DFT results

Mn23Si6 [Fm-3m] was studied in r²SCAN, where its bulk modulus equals 104 GPa.
Within r²SCAN, CaRuInGe2 [P4/nmm] (nonmagnetic calculation) is found to have a density of 6.38 g/cm³, a cohesive energy of 4.07 eV/atom and a states at Fermi level of 0.471 per eV per atom.
Y2ZrGeSe6 [P21/m] (nonmagnetic calculation) was studied in r²SCAN+rVV10, where its density equals 5.46 g/cm³ and its cohesive energy equals 5.05 eV/atom.
Within PBEsol, a (0001)-oriented Li2GaGe surface [P-3m1] is found to have a work function of 2.6 eV.
Na3Li2Fe3Zr2Ti2O15 [P321] was studied in r²SCAN, where its magnetisation with spins free to turn equals 0.00 T and its net moment per magnetic atom with spins free to turn equals 0.00 μB.
Within r²SCAN, Hf5Ti2B2 [Cmc21] is found to have a density of 10.93 g/cm³, an energy above competing phases of 51 meV/atom, a cohesive energy of 6.30 eV/atom and a states at Fermi level of 0.51 per eV per atom.
Within r²SCAN, Fe3CoAs4 [P21/m] is found to have a bulk modulus of 110 GPa.
Within r²SCAN, PtGeF6 [Fm-3m] is found to have a net moment of 0.0 μB per atom.